DFT results

Q: What does transition-state theory on r2SCAN+rVV10 give for the reaction Mo(CO)3(cht·H)* + H2 → MoH(CO)3* + cht·H2 on amorphous SiO2 with 4.1 OH per nm², carrying the product of O-H* + Mo(cht)(CO)3 → O-Mo(CO)3(cht·H)* (1.45 nm² cell, gas at 10 Pa) (remark: not checked against measurements; one patch of a glass that a learned potential made; the slab has a lower form)?
A: The common logarithm of k_des in s⁻¹ for the volatile product at 250 °C is 8.5 and the log10 of the reaction probability at 250 °C is -13.2.